DFT results

RbHS (Pnma, orthorhombic) / r²SCAN / net spin moment 0.00 Bohr magnetons per atom